Computed values

[r²SCAN+U] Sr2FeTiO6 (P4/mmm): zz component of the Sr electric-field-gradient tensor in its principal axis system = 0.29 ×10²¹ V/m², Sr-site field-gradient asymmetry parameter = 0.03, Sr NQCC (absolute value) = 2.11 MHz, highest-frequency Sr NQR line = 0.351 MHz, zz component of the Fe electric-field-gradient tensor in its principal axis system = -4.00 ×10²¹ V/m²
[r²SCAN] La2FeIr2 (Immm): zz component of the Ir electric-field-gradient tensor in its principal axis system = 28.8 ×10²¹ V/m², Ir-site field-gradient asymmetry parameter = 0.82, Ir NQCC (absolute value) = 569 MHz, highest-frequency Ir NQR line = 315 MHz